{"formula": "fluorinated monoclinic HfO2(-111), with 18.3 F per nm²", "case": "surface Hf atom (bonded to 4 F and 4 O; 2.2 Å below the adsorbate-free surface's top heavy atom) beside intact adsorbed SiH3(NiPr2), coverage 0.76 per nm²", "xc": "PBEsol ΔSCF on r²SCAN+rVV10 geometries", "remark": "its lab check passed, but had no case like this; the surface is metastable, as it has a lower form; a bond of the surface opens; less sure, as electrons probably drifted into a level that the hole pulls down; less sure for a transition metal in a compound", "Hf 4f7/2 BE shift from the substrate signal [eV]": 1.05}